formula & space group & case & method & result \\
\hline
RhCu2Al4 & Cmmm, no. 65 & +1% biaxial strain in the (001) plane & DFT (r2SCAN) & longest Cu–X distance (X = first-shell neighbor) 3.076 angstrom; out-of-plane strain ε_⊥ for the (001) orientation -0.735 % \\
MgCu2SiSSe3 & Cm, no. 8 & -1.6% biaxial strain in the (001) plane & hybrid DFT (HSE06) & longest Cu–X distance (X = first-shell neighbor) 2.440 angstrom; out-of-plane strain ε_⊥ for the (001) orientation 2.048 % \\
NaCuSe & Cmme & - & DFT-PBEsol & longest Cu–X distance (X = first-shell neighbor) 2.250 angstrom \\
Cu3Ag2Sn & Amm2, no. 38 & - & DFT (r2SCAN) & longest Cu–X distance (X = first-shell neighbor) 3.018 angstrom \\
CoCuInSb & P2/m, no. 10 & +1.6% uniaxial strain along [010] & DFT (r2SCAN) & longest Cu–X distance (X = first-shell neighbor) 2.717 angstrom; mean strain normal to the load axis -0.457 % \\
C12H12Br4CuN2 & P-1, no. 2 & +0.8% biaxial strain in the (100) plane & r²SCAN+D3(BJ) & longest Cu–X distance (X = first-shell neighbor) 2.455 angstrom \\
Ca3RhCu & P21/m & +1.6% biaxial strain in the (100) plane & DFT (r2SCAN) & longest Cu–X distance (X = first-shell neighbor) 2.348 angstrom; out-of-plane strain ε_⊥ for the (100) orientation -1.654 % \\
ordered InCuHfSe2.5S0.5 & Pm, no. 6 & +3% uniaxial strain along [100] & DFT (r2SCAN) & longest Cu–X distance (X = first-shell neighbor) 2.656 angstrom; mean strain normal to the load axis -0.757 % \\
NbWPtCu & Pmm2 & at 8 GPa & DFT (r2SCAN) & longest Cu–X distance (X = first-shell neighbor) 2.803 angstrom; volumetric change -3.005 % \\
Ag4CuNiSn2 & Pm & -1% uniaxial strain along [100] & DFT (r2SCAN) & longest Cu–X distance (X = first-shell neighbor) 3.189 angstrom \\
Rh2NiCuAl4 & Amm2, no. 38 & at 10 GPa & DFT (r2SCAN) & longest Cu–X distance (X = first-shell neighbor) 3.139 angstrom; volumetric change -4.799 % \\
SrCu2O3 & Pmmn, no. 59 & -2% uniaxial strain along [001] & DFT-PBEsol & longest Cu–X distance (X = first-shell neighbor) 1.964 angstrom; mean strain normal to the load axis 0.164 % \\
Hf4FeCu3 & Pmmm, no. 47 & +2.4% biaxial strain in the (001) plane & DFT-PBEsol & longest Cu–X distance (X = first-shell neighbor) 3.216 angstrom; out-of-plane strain ε_⊥ for the (001) orientation -2.229 % \\
SrCuInS3 & Cmcm, no. 63 & -1% uniaxial strain along [001] & DFT (r2SCAN) & longest Cu–X distance (X = first-shell neighbor) 2.374 angstrom; mean strain normal to the load axis 0.261 % \\
Cd5Cu & Cmmm, no. 65 & at 2 GPa & DFT (r2SCAN) & longest Cu–X distance (X = first-shell neighbor) 3.015 angstrom; volumetric change -2.798 % \\
CuNiSbS3 & P2_12_12_1, no. 19 & -0.5% biaxial strain in the (001) plane & DFT (r2SCAN) & longest Cu–X distance (X = first-shell neighbor) 2.278 angstrom; out-of-plane strain ε_⊥ for the (001) orientation 0.391 % \\
copper zinc tin sulfide (Cu2ZnSnS4) & Pmn2_1, no. 31 & -2.4% biaxial strain in the (010) plane & hybrid DFT (HSE06) & longest Cu–X distance (X = first-shell neighbor) 2.330 angstrom; out-of-plane strain ε_⊥ for the (010) orientation 2.143 % \\